Calculated properties

vacuum-separated HfO<sub>2</sub> (-111) slab containing 10 cation layers and constructed from the monoclinic structure (space group P21/c), bare; one-shot HSE06 on r2SCAN+rVV10 orbitals and geometries (remark: this method missed its lab check; the k-mesh can miss a band edge); depth of the bulk valence band maximum below the average of the two surface vacuum levels 8.03 eV
the reaction SiCH3* + H* → CH4* + Si* on Si-terminated ZrSi2(021) (axes c < a < b); RPBE//rev-vdW-DF2 (remark: not checked against measurements); reaction energy relative to isolated adsorbed species, without coadsorbate interactions 0.42 eV
2H-molybdenum disulfide, F-on-S substitution (F<sub>S</sub>), 2H polytype, at the measured lattice, charge +1, atom: F with 3 Mo at 2.21 Å and 1 S at 2.80 Å, part of the defect; HSE06 ΔSCF on r2SCAN geometries (remark: such values missed their lab check, which had only other elements); F 1s core-level binding energy shift relative to substitutional F on the S site in charge state -1 2.66 eV
gas-phase reaction CH2NCCH → CH2N + CHC; a collision-limit estimate on PBE0-D3(BJ) with Lindemann falloff (remark: not checked against measurements); upper bound on the rate constant as log10(k/s⁻¹), 300 °C, 100 Pa N<sub>2</sub> -24.0